Computed values

| compound | space group | case | theory | remark | result |
|---|---|---|---|---|---|
| LuCuSn | P6_3mc, hexagonal | - | GGA-PBEsol | - | phonon-limited resistivity along the most conductive direction at room temperature 12.85 μΩ cm; maximum-to-minimum directional resistivity ratio 3.07; phonon contribution to the electrical resistivity at 77 K (Ziman formula) 2.94 μΩ cm; phonon-limited temperature coefficient of resistivity α (300 K) 0.35 % per K; Drude relaxation time at room temperature 45.1 fs; PBEsol plasma energy 2.56 eV |
| Ta4NiB | P4/mcc | - | r2SCAN, from the Fermi surface | - | directionally averaged Drude plasma energy 2.63 eV |
| Cd2SeBr2 | I-4m2, tetragonal | - | HSE06+D3 | - | heat of formation -0.82 eV atom⁻¹ |
| Rb4CdSbCl3 | Pmn2_1, orthorhombic | - | HSE | - | magnetic moment per atom 0.00 μ_B/atom |
| Sc2ON | R-3m, rhombohedral | - | phonons alone in PBEsol, at 300 K | - | electron mean free path λ (300 K) 10.9 nm |
| KBH4 | F-43m, cubic | - | PBEsol, for one domain at 0 K | - | abs(d33) 0.0 pC/N |
| CaSi2 | I41/amd | - | PBEsol with the coupling to phonons | - | Sommerfeld constant γ 2.65 mJ/(mol K²) |
| Zr3Ru3As2Se | P-62m, hexagonal | - | r²SCAN | - | mean atomic volume 16.5 Å^3/atom |
| Na2Pt | P6/mmm, hexagonal | - | GGA-PBEsol | - | phonon-limited resistivity along the most conductive direction at room temperature 4.37 μΩ cm; maximum-to-minimum directional resistivity ratio 3.69; phonon contribution to the electrical resistivity at 77 K (Ziman formula) 1.89 μΩ cm; phonon-limited temperature coefficient of resistivity α (300 K) 0.34 % per K; Drude relaxation time at room temperature 21.7 fs; PBEsol plasma energy 5.15 eV |
| Pt13In9 | C2/m | - | r2SCAN, for the best-conducting or the mean polarisation | above a zero of ε1 at 2.89 eV that is too damped to count | energy of the first plasmon for the polarisation of highest conductivity or averaged over polarisations 12.26 eV |
| SrMg2Si2 | I4/mmm, tetragonal | - | r²SCAN | - | magnetic moment per atom 0.00 μ_B/atom |
| Rb2TeI6 | Fm-3m, cubic | - | r2SCAN+rVV10 | - | magnetic moment per atom 0.00 μ_B/atom |
| MgBe2V2O8 | P-3c1, trigonal | temperature: 600 | Boltzmann equation in PET-MAD, on a structure that the potential relaxed and DFT didn't | - | mean lattice thermal conductivity κL at 600 K (BTE, machine learning potential) 4.85 W/(m K); lattice thermal conductivity along the most conductive direction at 600 K from the Boltzmann transport equation with a machine-learned potential 5.02 W/(m K); lowest directional lattice thermal conductivity at 600 K from the Boltzmann transport equation with a machine-learning interatomic potential 4.52 W/(m K); highest-to-lowest directional ratio of lattice thermal conductivity κl at 600 K obtained by solving the BTE with a machine learning potential (MLP) 1.11; average lattice thermal conductivity without isotope scattering at 600 K from the Boltzmann transport equation with a machine-learned interatomic potential 4.92 W/(m K); mean relative phonon linewidth at 600 K (BTE, machine-learning potential) 2.8 % |
| K4MgI6 | Im-3m | - | DD-r2SCANH with spin-orbit coupling | - | DD-r²SCANH direct–fundamental gap difference Eg,dir − Eg 0.04 eV |
| SrMn2Bi2 | P-3m1 | - | r²SCAN | - | theoretical E_gap 0.52 eV |
| ZrNb | P4/mmm | - | r²SCAN | - | calculated density 7.40 g/cm³; formation energy with respect to competing phases 57 meV atom⁻¹; atomisation energy per atom 6.00 eV atom⁻¹; Fermi-level density of states 1.44 per eV per atom |
| Rb2Ti2O5 | C2/m | gap: G0W0 | the Bethe-Salpeter equation (on r2SCAN's bands) | - | BSE binding energy of the lowest singlet exciton 1.531 eV; energy offset ΔE of the lowest optically bright exciton from the lowest singlet state 0.000 meV; splitting between the lowest singlet and the first non-dark singlet 0.000 meV; total oscillator strength of the lowest bright exciton 0.14 per nm³; oscillator strength of the first bright exciton along its strongest polarization direction 0.4 per nm³; energy of the lowest singlet exciton relative to the lowest triplet 44.4 meV |
| AgTaO3 | R-3c, rhombohedral | - | r²SCAN | - | me* 0.51 m_e |
| Li4ZnGaAl2 | P-4m2, tetragonal | - | r²SCAN | - | mean atomic volume 14.9 Å^3/atom |
| Li4BaCu3 | P-62m, hexagonal | - | r²SCAN | - | calculated density 3.45 g/cm³; atomisation energy per atom 2.38 eV atom⁻¹; Fermi-level density of states 0.575 per eV per atom |
| Rh4As3Te5 | R3, rhombohedral | - | r²SCAN | - | theoretical E_gap 0.00 eV |
| RbNbS2 | P6_3/mmc, hexagonal | - | r²SCAN | - | dielectric factor 1/ε∞ − 1/ε_0 in the Fröhlich cooling rate 0.0165 |
| SrIn2Cl4 | I-42d, tetragonal | - | r2SCAN+rVV10 | - | magnetic moment per atom 0.00 μ_B/atom |
| TlPbSCl | Cmc21 | - | r2SCAN, of the electrons alone, at long wavelengths | - | optical index n 2.699; n_max − n_min 0.209 |